When substitutional gallium next to the fluorine interstitial in diamond-cubic germanium in Fd-3m (at the measured lattice, charge 0, atom: Ge with 1 F at 1.86 Å and 3 Ge at 2.42 to 2.43 Å, 1.9 Å from the defect) is calculated with HSE06 ΔSCF on r2SCAN geometries (remark: such values missed their lab check; one k-point can split like atoms by about 0.3 eV), the change in germanium 2p binding energy from its perfect-crystal value is 0.77 eV.